Computed values

formula & case & functional & remark & result \\
\hline
180° polarization domain wall on (21-30) in wurtzite-structure ZnO & at -4% biaxial strain transverse to the polar axis, IDB* domain wall, kink-to-kink distance 2½ cells, step carried by the kinks already present & r²SCAN+rVV10 & not checked against measurements & domain wall energy 270.1 mJ/m²; DW migration barrier (whole wall, one step) 151.1 mJ/m²; ΔP (across the wall) 207.7 μC/cm2 \\
V_O defect in amorphous In-Ga oxide, In/Ga = 2/1 & sample #8, 180 atoms & HSE06 + transition-state theory with r²SCAN prefactors & a learned potential made the glass; not checked against measurements; the highest saddle's energy is only estimated & activation energy for defect diffusion (charge +2, 100–400 °C) 1.18 eV; log10 of the pre-exponential factor of the diffusion coefficient in cm²/s, q = +2, from 100 to 400 °C -1.5 \\
gas-phase oxidative addition Pt(acac)2 + SiH4 → PtH(SiH3)(acac)2 & acac: acetylacetonate & transition-state theory with Eckart tunneling on r²SCAN-D4//ωB97X-D3(BJ) & the same calculation in ωB97M-V missed its lab check on rates; may be far slower at low pressure & base-10 logarithm of the limiting high-pressure rate constant k∞ in cm³ molecule⁻¹ s⁻¹ at 100 °C -26.6; base-10 logarithm of the limiting high-pressure rate constant k∞ in cm³ molecule⁻¹ s⁻¹ at 200 °C -23.6; base-10 logarithm of the limiting high-pressure rate constant k∞ in cm³ molecule⁻¹ s⁻¹ at 300 °C -21.5; base-10 logarithm of the limiting high-pressure rate constant k∞ in cm³ molecule⁻¹ s⁻¹ at 400 °C -20.1 \\
a-In–Ga–Zn–O with cation ratio In:Ga:Zn = 2:1:1 & O atom (bonded to 1 In and 3 Zn at 1.93 to 2.24 Å), quenched structure 6, no defects & r²SCAN with semicore states & such values missed their lab check; a learned potential made the glass & ¹⁷O quadrupole coupling C_Q (eQV_zz/h) 4.34 MHz \\
bare W(110) surface & tricarbonyl(cycloheptatriene)molybdenum adsorbed on a full inhibitor layer of (dimethylamino)trimethylsilane (bound by SiMe3(NMe2) → SiC5H14N* + ½ H2; 2.0 per nm²), 1.48 nm² supercell, gas pressure 10 Pa & transition-state theory on r²SCAN+rVV10 & not checked against measurements; with estimated vibrations & log10 of the equilibrium fractional coverage of the molecular (non-dissociated) precursor state at 250 °C, ignoring its reactions -8.7 \\
the gas-phase reaction SnF4(PMe3) → SnF4 + PMe3 & - & a collision-limit estimate on CCSD(T)//PBE0-D3(BJ) & not checked against measurements & upper-bound log10 k(p→∞) at 200 °C, with k in s⁻¹ 4.0; upper-bound log10 k(p→∞) at 300 °C, with k in s⁻¹ 6.5; upper-bound log10 k(p→∞) at 400 °C, with k in s⁻¹ 8.2 \\
m-zirconia & substitutional Re on the Zr site (Re_Zr), M_tot = 1 μ_B at q = -4, M_tot = 0 μ_B at q = -5 & DD-r²SCAN & one charge is never the lowest (negative U); the host also self-traps holes; such values missed their lab check & Eem for hole capture at q = -5 (vertical, if radiative) 4.51 eV \\
Ru(CH3CH(CH2)CH3)Cl(CO)3* + H* → RuCl(CO)3* + CH3CH(CH3)CH3* on the Al-terminated RuAl(100) surface & - & harmonic transition-state theory on optB88-vdW//rev-vdW-DF2 & the same calculation in rev-vdW-DF2 missed its lab check on barriers & 200 °C forward rate constant per site at unit coverages, log10(k/s⁻¹) -3.3; 300 °C forward rate constant per site at unit coverages, log10(k/s⁻¹) -0.4; 400 °C forward rate constant per site at unit coverages, log10(k/s⁻¹) 1.7; log₁₀(k_−1/s⁻¹), reverse step, per site with θ = 1 for each reacting adsorbate, T = 300 °C -7.2 \\